Computed values

PBE run on ordered Ba0.5Ca0.5MnO3 in No. 187 (remark: not the ground state; doubtful: the gap is so narrow that the bands may be inverted) finished: directionally averaged hole effective mass (harmonic mean) = 2.813 m_0